the reaction Al(CH3)ClI* → Al(CH3)I* + Cl* on Al-terminated D023-ZrAl3(110) was studied in rev-vdW-DF2, where its length of the breaking Al-Cl bond in the transition state equals 3.21 angstrom, its ν‡ (magnitude of the imaginary frequency, fixed slab) equals 49 cm-1, its total net Bader charge of the adsorbed species in the TS geometry equals -1.23 e and its ZPE correction to E_a,fwd equals -0.01 eV.
chlorine transfer from adsorbed Al(CH3CH(CH2)CH3)Cl to the Al/Ru-terminated RuAl(110) surface leaving adsorbed Al(CH3CH(CH2)CH3) was studied in rev-vdW-DF2, where its length of the breaking Al-Cl bond in the transition state equals 2.65 angstrom, its ν‡ (magnitude of the imaginary frequency, fixed slab) equals 60 cm-1, its total net Bader charge of the adsorbed species in the TS geometry equals 0.43 e and its ZPE correction to E_a,fwd equals 0.03 eV.